Computed values

At the r2SCAN level, Mn2Co4Ga2C (101) (I4/mmm) (8.4 Å film) shows a DOS near EF (about ±0.2 eV) of 0.318 states/eV per atom, a DOS spin polarization near EF of 26.42 % and a maximum site-projected spin moment of 3.472 μB.
At the r2SCAN+SOC level, AgAuCuSn (001) (P2_1/m) (10.4 Å film) shows a DOS near EF (about ±0.2 eV) of 0.303 states/eV per atom.
At the r2SCAN level, Ti2IrGe2 (100) (P4/mnc) (12.8 Å film) shows a DOS near EF (about ±0.2 eV) of 0.568 states/eV per atom.
According to HSE06, ThRuSi3 (I4mm) has a DOS near EF (about ±0.2 eV) of 0.273 states/eV per atom.
According to r2SCAN, Cr3Co (Cmcm) (remark: doubtful) has a DOS near EF (about ±0.2 eV) of 0.593 states/eV per atom, a DOS spin polarization near EF of 71.99 % and a maximum site-projected spin moment of 2.057 μB.
According to mBEEF, ZrPS (100) (P4/nmm) (5.3 Å film) has a DOS near EF (about ±0.2 eV) of 0.321 states/eV per atom.
According to HSE06, IrRh (110) (Pmmn) (8.8 Å film) has a DOS near EF (about ±0.2 eV) of 0.890 states/eV per atom.
According to r2SCAN+rVV10, NiIn2 (010) (Fddd) (7.0 Å film) has a DOS near EF (about ±0.2 eV) of 0.533 states/eV per atom.
At the r2SCAN-L level, MgHfAs2 (R3m) shows a DOS near EF (about ±0.2 eV) of 0.201 states/eV per atom and an average band velocity magnitude at EF of 5.416 10⁵ m/s.
According to HSE06, the (001) surface of Sc5S2 (C2/c) (15.5 Å film) has a DOS near EF (about ±0.2 eV) of 0.688 states/eV per atom.
According to HSE06, YGe (I4_1/amd) has a DOS near EF (about ±0.2 eV) of 0.588 states/eV per atom.
According to r2SCAN+SOC, ZrTaAlC (10-10) (P6_3mc) (13.7 Å film) has a DOS near EF (about ±0.2 eV) of 0.518 states/eV per atom.
At the LDA level, a film, in (110) orientation, of HfAuAg (about 8 Å thick, with Cd for the outermost Ag) shows a DOS near EF (about ±0.2 eV) of 0.684 states/eV per atom.
At the vdW-DF3-opt1 level, Ti5Te4 (101) (I4/m) (3.4 Å film) shows a DOS near EF (about ±0.2 eV) of 0.940 states/eV per atom.
At the r2SCAN+SOC level, Sc6SeS5 (010) (C2/m) (5.5 Å film) shows a DOS near EF (about ±0.2 eV) of 0.655 states/eV per atom.
At the r2SCAN level, the (100) surface of Zr5FePt2 (Pbam) (3.6 Å film) shows a DOS near EF (about ±0.2 eV) of 0.736 states/eV per atom.